First-principles data

Formula	Space group	Case	Functional	d$_{min}$(Pt–Pt) [Å]
PtPd$_{8}$Te$_{6}$	Pm, No. 6	dopant pair: middle	r2SCAN	3.946
PtPd$_{7}$Ge$_{4}$Si$_{4}$	Cm, No. 8	closely spaced impurity pair	r2SCAN	3.011
Sc9Ni3PtAu5	Cm	close pair	r2SCAN	3.178
Hf4PtAu7Al4	Imm2	close pair	r2SCAN	3.742